DFT results

## B3 Mn5(100) surface (I4/mcm, No. 140)
DFT (r2SCAN) results
remark: on the MnB side of (100), with the saddle 0.44 eV below the gas
dissociative adsorption barrier of gas-phase H2O (r2SCAN): 0.00 eV

## 211 MAX phase Nb2AlC(0001) surface
DFT (r2SCAN) results
remark: on the Nb side of (0001), with the saddle 0.59 eV below the gas
dissociative adsorption barrier of gas-phase H2O (r2SCAN): 0.00 eV

## Hf2Zr2N3 (C2/m), (001) surface
DFT (r2SCAN) results
remark: on (001), with the saddle 1.03 eV below the gas
dissociative adsorption barrier of gas-phase H2O (r2SCAN): 0.00 eV

## HfAs2 (Pnma), (210) surface
DFT (r2SCAN) results
remark: on (210), with the saddle 0.56 eV below the gas
dissociative adsorption barrier of gas-phase H2O (r2SCAN): 0.00 eV

## RhSn (P213), (100) surface
DFT (r2SCAN) results
remark: on (100), O next to Sn, H to Rh
dissociative adsorption barrier of gas-phase H2O (r2SCAN): 0.58 eV
r2SCAN activation energy for dissociation of adsorbed H2O: 0.91 eV
transition-state energy ETS for dissociative adsorption of H2O (r²SCAN): 0.58 eV
r2SCAN energy of H2O fragments coadsorbed on neighboring sites: 0.09 eV

## Ag1 Rh1 Ti4(001) surface (P4/mmm, No. 123)
DFT (r2SCAN) results
remark: on the Ti side of (001), with the saddle 0.72 eV below the gas
dissociative adsorption barrier of gas-phase H2O (r2SCAN): 0.00 eV

## ordered Hf0.5Ti0.5N(110) surface (P4/mmm, No. 123)
DFT (r2SCAN) results
remark: on (110), with the saddle 0.53 eV below the gas
dissociative adsorption barrier of gas-phase H2O (r2SCAN): 0.00 eV

## Hf1 Re2(0001) surface (P63/mmc, No. 194)
DFT (r2SCAN) results
remark: on (0001), with the saddle 0.99 eV below the gas
dissociative adsorption barrier of gas-phase H2O (r2SCAN): 0.00 eV

## Ca1 Hf3 N4(021) surface (Cmmm, No. 65)
the study of a molecule's splitting in DFT (r²SCAN, on a path from the gas that only a learned potential relaxed) results
remark: on (021)
dissociative adsorption barrier of gas-phase H2O (r2SCAN): 0.00 eV

## B2 Fe1 Ir5 Mg2(110) surface (P4/mbm, No. 127)
DFT (r2SCAN) results
remark: on (110), with the saddle 0.93 eV below the gas
dissociative adsorption barrier of gas-phase H2O (r2SCAN): 0.00 eV

## N2 Sc1 Ta1(11-20) surface (P63/mmc, No. 194)
DFT (r2SCAN) results
remark: on (11−20), with the saddle 1.18 eV below the gas
dissociative adsorption barrier of gas-phase H2O (r2SCAN): 0.00 eV

## C5 Hf6(131) surface (C2/m, No. 12)
DFT (r2SCAN) results
remark: on (131), with the saddle 0.71 eV below the gas
dissociative adsorption barrier of gas-phase H2O (r2SCAN): 0.00 eV

## Ca1 Hf1 Ir1(001) surface (P4/nmm, No. 129)
DFT (r2SCAN) results
remark: on (001), with the saddle 0.82 eV below the gas
dissociative adsorption barrier of gas-phase H2O (r2SCAN): 0.00 eV

## B1 N2 Zr4(023) surface (Cmcm, No. 63)
DFT (r2SCAN) results
remark: on (023), with the saddle 1.20 eV below the gas
dissociative adsorption barrier of gas-phase H2O (r2SCAN): 0.00 eV

## Ge2 Ru1(10-1) surface (C2/m, No. 12)
DFT (r2SCAN) results
remark: on (10−1), next to Ge
dissociative adsorption barrier of gas-phase H2O (r2SCAN): 0.13 eV
r2SCAN activation energy for dissociation of adsorbed H2O: 0.49 eV
transition-state energy ETS for dissociative adsorption of H2O (r²SCAN): 0.13 eV
r2SCAN energy of H2O fragments coadsorbed on neighboring sites: -0.88 eV

## Ba1 Co1 Si2(010) surface (Cmcm, No. 63)
the study of a molecule's splitting in DFT (r²SCAN, on a path from the gas that only a learned potential relaxed) results
remark: on (010)
dissociative adsorption barrier of gas-phase H2O (r2SCAN): 0.00 eV